Calculated properties

r²SCAN+SOC gives the point defect Cl_Te (site 1 of 2) in triclinic ordered Sc3AsTe1.5Se0.5 (space group P-1, No. 2) (1 in 9) (remark: doubtful: it includes the strain energy of another functional's geometry) a substitution energy of -0.12 eV. PBEsol predicts that Bi substituting for Pb in Ra2PbTeO6 (space group Fm-3m) (1 in 4) (remark: doubtful) has a substitution energy of 0.52 eV. LDA predicts that the point defect Se_S in rhombohedral β-CuCNS (1 in 8) (remark: doubtful: it includes the strain energy of another functional's geometry) has a substitution energy of 0.90 eV. r2SCAN gives the point defect S_Cl (2-fold site) in triclinic Cd1 Cl4 Cu1 H8 O4 (space group P-1, No. 2) (1 in 12) a substitution energy of 2.46 eV. BEEF-vdW gives Ge substituting for Al in CuGa4Al (space group I4/mcm) (1 in 4) (remark: doubtful: it includes the strain energy of another functional's geometry) a substitution energy of 0.52 eV. vdW-DF-cx predicts that the point defect Cd_In (next to 4 As) in monoclinic Al1 As3 In4 N2 (space group Cm, No. 8) (1 in 12) (remark: doubtful: it includes the strain energy of another functional's geometry) has a substitution energy of 0.38 eV. PET-MAD-S 1.6 (machine-learned potential) predicts that the point defect Si_B in hexagonal B1 C1 Na1 (space group P6_3/mmc, No. 194) (1 in 18) has a substitution energy of 1.19 eV. PET-OMat-S+D3(BJ) (machine-learned potential) gives Hf substituting for Ga in alpha-AgGaO2 (space group R-3m) (1 in 7) a substitution energy of -3.84 eV. r²SCAN+SOC predicts that the point defect Cl_Te in rhombohedral As1 Sc2 Te1 (space group R-3m, No. 166) (1 in 7) (remark: doubtful: it includes the strain energy of another functional's geometry) has a substitution energy of -0.22 eV. PBEsol predicts that Ge substituting for P in BaHfP2O8 (space group C2/m) (1 in 6) has a substitution energy of 5.23 eV. GAM predicts that the point defect Zn_Al in monoclinic ordered In0.75Al0.25As0.5Sb0.5 (space group C2, No. 5) (1 in 5) has a substitution energy of -0.22 eV. BEEF-vdW predicts that the point defect Zn_Ga in hexagonal C2 Ga1 Nb3 (space group P6_3/mmc, No. 194) (1 in 8) (remark: doubtful: it includes the strain energy of another functional's geometry) has a substitution energy of 0.50 eV. MS0 predicts that the point defect S_As in chalcopyrite cadmium germanium diarsenide (1 in 16) (remark: doubtful: it includes the strain energy of another functional's geometry) has a substitution energy of 0.22 eV. HSE06 predicts that the point defect O_N (site 4 of 4) in rhombohedral Ga1 In5 N6 (space group R3, No. 146) (1 in 12) (remark: doubtful: it includes the strain energy of another functional's geometry) has a substitution energy of -2.00 eV. r2SCAN gives the point defect Ga_Pb (site 1 of 2) in monoclinic Cd2 Pb3 S5 (space group C2/m, No. 12) (1 in 9) a substitution energy of 1.08 eV. HSE06 predicts that the point defect N_As in orthorhombic As1 B4 P1 Sb2 (space group Pmm2, No. 25) (1 in 8) (remark: doubtful: it includes the strain energy of another functional's geometry) has a substitution energy of 2.20 eV.